Calculated properties

Task: estimate the r2SCAN result for an In atom (neighbours O at 2.09, 2.10, 2.12, 2.14 and 2.18 Å; nearest metal Zn at 2.94 Å; 5.31 Å from the defect) at an O vacancy holding one H (charge 0; as H on metal; the missing O was bonded to 3 In and 1 Zn; nearest metals In at 1.8 Å, Zn at 2.2 Å, In at 2.5 Å, In at 2.7 Å and In at 2.8 Å) in amorphous InGaZnO4 of low density (5.53 g/cm³) (remark: not checked against measurements; a learned potential made the glass; it may ionize in a larger cell; this method's Ga and In couplings were 30 to 70% too small in two measured radicals; the isotropic part lacks core polarization; this form is never the stable one in HSE06).
Answer: isotropic hyperfine interaction with the indium-115 nucleus 154 MHz, principal ¹¹⁵In hyperfine coupling constant of least magnitude 150 MHz, ¹¹⁵In HFCC (intermediate-magnitude principal component) 150 MHz and principal ¹¹⁵In hyperfine coupling constant of greatest magnitude 163 MHz